Computed values

Ag substituting for Ti in amorphous TiN, unweighted average over sites by DFT-r2SCAN (remark: not checked against measurements; a learned potential made the glass; only 2 sites gave a value; sites were chosen for an easy hop of the host's atom) → solute–vacancy binding energy for an adjacent Ti vacancy (positive = attraction) -0.43 eV